Computed values

| Compound | Symmetry | Theory | Remark | Alloy formation enthalpy from the Cm parent compounds In₅P₄Sb and Ga₅P₄Sb [meV per atom] |
|---|---|---|---|---|
| monoclinic In₂Ga₃P₄Sb | Cm | r2SCAN+SOC | doubtful: it includes the strain energy of another functional's geometry | 8.871 |